Calculated properties

Compound; System; Theory; Widest Cl–Sc–O angle [degrees]
gaseous ScCl3(thf)⁻; doublet, anion of: trichloro(tetrahydrofuran)scandium; ωB97X-D3(BJ); 134